Simulation summary

LiAsO2 in P4mm, no. 99, fixed LiSbO2 cell / PBE+D3(BJ) (remark: without LO-TO splitting) / top optical phonon: 535 cm-1